{"formula": "polar o-Hf0.5Zr0.5O2 with 12.5% of the cations replaced by Ho and 3.12% of the O sites left vacant as compensation", "case": "0 GPa, one Hf14Zr14Ho4O62 quasirandom supercell, lowest of the unconstrained ferroelectric switching paths found, 32 formula units", "xc": "r2SCAN+rVV10", "remark": "4f levels left out", "transition-state cell volume normalized per cation site [Å3]": 34.03, "computed energy gap (at the transition state) [eV]": 3.85}
{"formula": "amorphous In-Ga-Zn oxide (In:Ga:Zn = 3:2:1)", "case": "In atom (bonded to 6 O; 3.70 Å from the defect) at an O vacancy (charge +2; the missing O was bonded to 1 In, 2 Ga and 1 Zn; nearest metals Zn at 2.4 Å, Ga at 2.5 Å, In at 2.8 Å, Ga at 2.9 Å and Ga at 3.5 Å)", "xc": "r²SCAN", "remark": "not checked against measurements; a learned potential made the glass; without the cell's charged background, about 0.2 eV higher per unit of positive charge; with the core hole its sign may differ", "initial-state contribution to the In 1s binding energy shift from the average over In atoms in the defect-free film [eV]": 0.69, "In 1s binding energy shift in the initial-state approximation, relative to the same atom without the defect [eV]": 0.18}
{"formula": "As1 Ga1", "case": "As–Be complex (As_Ga–Be_Ga), most favourable atomic arrangement for each defect charge", "xc": "HSE", "transition level ε(0/1+) measured from the VBM [eV]": 0.71, "pressure coefficient of ε(+1/0) − E_V [meV/GPa]": 15, "pressure coefficient of the (+1/0) transition level relative to the conduction band, as depth below the CBM [meV/GPa]": 102}
{"formula": "O1 Zn1", "case": "Pt-for-Zn substitution (Pt_Zn), most favourable atomic arrangement for each defect charge", "xc": "HSE", "remark": "the spin is unsure; not checked against measurements", "lowest principal elastic dipole moment at charge 0 (positive sign: defect expands the lattice) [eV]": 2.1, "middle principal value of the elastic dipole tensor P_ij at q = 0 (positive = expands the crystal) [eV]": 7.6, "maximum eigenvalue of the elastic dipole tensor P_ij for q = 0 (positive = expansive) [eV]": 14.8}